We ran r2SCAN on a Pd_Ni center in Ni2Ir3La (No. 191) (1/12 substitution) and found that its density of states within about 0.4 eV of the Fermi level is 0.858 states/eV per atom.

When a neutral Pd_Sr center (16-fold site) in AuPd8Sr3 (No. 12) (36-atom host supercell) is calculated with r2SCAN+SOC, the density of states within about 0.4 eV of the Fermi level is 0.714 states/eV per atom.

When a B_O center (site 2 of 3) in Fe3O4 (No. 38) (1/24 substitution) is calculated with HSE06, the density of states within about 0.4 eV of the Fermi level is 0.046 states/eV per atom, the spin polarisation near the Fermi level is 62.08 %, the net spin moment of the cell is 1 μB and the largest spin moment on one atom is 4.103 μB.

We ran r2SCAN on a Be_Au center in CuAu3 (No. 221) (1/24 substitution) and found that its density of states within about 0.4 eV of the Fermi level is 0.292 states/eV per atom.

We ran HSE06 on Zr substituting for Hf in HfCuAl2 (P4/mmm) (1 in 8) and found that its density of states within about 0.4 eV of the Fermi level is 0.284 states/eV per atom.

We ran OFR2 on Al3CuMoNb (No. 186) and found that its density of states within about 0.4 eV of the Fermi level is 0.365 states/eV per atom.

When InPdTi2 (No. 123) is calculated with SCAN+rVV10, the density of states within about 0.4 eV of the Fermi level is 1.098 states/eV per atom.

We ran r2SCAN+D3(BJ) on a C_As center in AlIn3N3As (No. 6) (1/4 substitution) and found that its density of states within about 0.4 eV of the Fermi level is 0.070 states/eV per atom.

When TiCoIr (Imma) is calculated with revTPSS, the density of states within about 0.4 eV of the Fermi level is 1.370 states/eV per atom.

We ran vdW-DF2 on a neutral Vac_Cu center in In4CuAu (No. 123) (24-atom host supercell) and found that its density of states within about 0.4 eV of the Fermi level is 0.369 states/eV per atom.

When HfZrAg (P4/nmm) is calculated with r2SCAN, the density of states within about 0.4 eV of the Fermi level is 0.884 states/eV per atom.

When a Pd_Fe center in L12 FeNi3 (No. 221) (1/8 substitution) is calculated with OFR2, the density of states within about 0.4 eV of the Fermi level is 0.833 states/eV per atom, the spin polarisation near the Fermi level is -58.60 %, the net spin moment of the cell is 36.44 μB and the largest spin moment on one atom is 2.981 μB.

When TaZrHfTiSe8 (No. 10) is calculated with vdW-DF2, the density of states within about 0.4 eV of the Fermi level is 0.449 states/eV per atom and the energy of mixing from TiHf2TaSe8 and TiZr2TaSe8 in the P2/m structure is 0.245 meV/atom.

We ran r2SCAN+SOC on a Fe_Cu center (next to 2 Cu) in Cu3NiLa3 (No. 2) (1/12 substitution) and found that its density of states within about 0.4 eV of the Fermi level is 0.728 states/eV per atom.

We ran HSEsol on a Ta_Y center (20-fold site) in Al2CuY (No. 12) (1/9 substitution) and found that its density of states within about 0.4 eV of the Fermi level is 0.390 states/eV per atom.

We ran r2SCAN+D3(BJ)-ATM+SOC on a Ga_Si center in IrLaSiN (No. 129) (1/8 substitution) and found that its density of states within about 0.4 eV of the Fermi level is 0.326 states/eV per atom.

When a neutral Vac_Ga center (12-fold site) in Ga6Co5 (No. 12) (33-atom host supercell) is calculated with PBEsol, the density of states within about 0.4 eV of the Fermi level is 0.572 states/eV per atom.

When GaAlS2Te (No. 8) is calculated with PBEsol, the density of states within about 0.4 eV of the Fermi level is 0.140 states/eV per atom.

When NiLa2N2 (No. 139) is calculated with PBEsol (remark: doubtful: the average over energy may be far from the value at the Fermi level itself, and can even change the other way), the density of states within about 0.4 eV of the Fermi level is 0.413 states/eV per atom.

We ran OFR2 on D022 TiAl3 (I4/mmm) and found that its density of states within about 0.4 eV of the Fermi level is 0.450 states/eV per atom.

When a vanadium substitutional on Ti in InPd6Ti (No. 123) (1/4 substitution) is calculated with r2SCAN, the density of states within about 0.4 eV of the Fermi level is 0.457 states/eV per atom.

When a neutral Zr vacancy (site 1 of 4) in Zr8C4O (P-4m2) (26-atom cell) is calculated with optPBE-vdW, the density of states within about 0.4 eV of the Fermi level is 0.565 states/eV per atom.

We ran r2SCAN+D3(BJ)-ATM on a Pt_Ag center in Al8Cu3Ag2 (No. 65) (1/4 substitution) and found that its density of states within about 0.4 eV of the Fermi level is 0.241 states/eV per atom.

We ran PBEsol on a neutral Vac_Ru center in FeRu2Ta (No. 225) (32-atom host supercell) (remark: doubtful: two programs disagree under PBEsol) and found that its density of states within about 0.4 eV of the Fermi level is 0.739 states/eV per atom.